First-principles data

## a-Al2O3/a-InGaZnO4 stack, Ga atom (bonded to 3 O at 1.79 to 1.83 Å and 1 F at 1.93 Å; bonded to the added F; 0.6 Å into the amorphous InGaZnO4 from the interface) at an O vacancy with added 2 F (charge 0; 2.4 Å into the amorphous Al2O3 from the interface) in a stack
HSE06 ΔSCF results
remark: atoms' shifts narrowly missed their lab check; one small model of the interface
Ga 2p core-electron binding energy shift (ΔCEBE), zeroed at the interior average of the amorphous InGaZnO4 film without the defect: 0.30 eV

## amorphous In-Ga mixed oxide with a molar In-to-Ga ratio of 1:1, Ga atom (neighbours O at 1.84, 1.88 and 1.90 Å; H at 1.54 Å; nearest metal In at 3.02 Å; 1.54 Å from the defect) at an O vacancy with one H 3.7 Å away (charge -1; as H on metal; the missing O was bonded to 1 In and 2 Ga; the metals nearest to the vacant site are In at 1.5 Å, In at 2.0 Å, In at 2.4 Å, In at 3.3 Å and Ga at 3.3 Å)
r2SCAN ΔSCF results
remark: not checked against measurements; a learned potential made the glass; it may ionize in a larger cell; metals trap two of the electrons, and in HSE06 such forms are almost never as stable as charge +1; without the cell's charged background, about 0.2 eV higher per unit of positive charge
Ga 2p chemical shift in binding energy, referenced to the average of all Ga sites in the defect-free film: -0.21 eV

## amorphous In-Ga mixed oxide with a molar In-to-Ga ratio of 2:1, Ga atom (neighbours O at 1.83, 1.86, 1.87 and 1.89 Å; nearest metal Ga at 3.07 Å; 1.77 Å from the defect) at an O vacancy (charge +2; the missing O was bonded to 3 In and 1 Ga; nearest metals Ga at 1.8 Å, In at 2.1 Å, In at 2.1 Å, In at 2.6 Å and Ga at 3.8 Å)
r2SCAN ΔSCF results
remark: not checked against measurements; a learned potential made the glass; includes a lasting rearrangement of the glass; without the cell's charged background, about 0.2 eV higher per unit of positive charge
Ga 2p chemical shift in binding energy, referenced to the average of all Ga sites in the defect-free film: 0.03 eV

## amorphous In-Ga mixed oxide with a molar In-to-Ga ratio of 1:2, Ga atom (neighbours O at 1.84, 1.88 and 1.90 Å; H at 1.51 Å; nearest metal In at 2.85 Å; 1.51 Å from the defect) at an O vacancy holding one H (charge -1; as H on metal; the missing O was bonded to 1 In and 2 Ga; nearest metals Ga at 1.7 Å, Ga at 1.9 Å, In at 2.2 Å, In at 3.2 Å and Ga at 3.5 Å)
r2SCAN ΔSCF results
remark: not checked against measurements; a learned potential made the glass; the structure isn't a minimum in HSE06; metals trap two of the electrons, and in HSE06 such forms are almost never as stable as charge +1; without the cell's charged background, about 0.2 eV higher per unit of positive charge
Ga 2p chemical shift in binding energy, referenced to the average of all Ga sites in the defect-free film: -0.40 eV